Computed values

crystal & space group & system & theory & interband tunnelling share of the lattice thermal conductivity at 300 K (Boltzmann equation, r²SCAN+U, modified mass for one element) [%] & 4ph share of the total scattering rate of heat-carrying phonons at 300 K (r2SCAN+U phonon BTE, mass substitution on one element) [%] & mean free path Λ_50 at which the normalised cumulative κ_lat reaches 0.5 (r²SCAN+U BTE, one element's mass modified, T = 300 K) [nm] & a-axis lattice thermal conductivity at 300 K (BTE, r2SCAN+U, atomic mass of one element modified) [W/(m K)] & lattice thermal conductivity along the b axis at 300 K (BTE, r2SCAN+U) with the atomic mass of one element modified [W/(m K)] & r²SCAN+U Boltzmann transport lattice thermal conductivity κ_lat along c at 300 K with one element assigned a different mass [W/(m K)] \\
\hline
KCuO2 & Cmcm & temperature: 300, mass of: K, mass: 12.0 & Boltzmann equation in r²SCAN+U, with K's mass set to 12 & 3.46 & 15.6 & 16.1 & 2.38 & 4.08 & 17.38 \\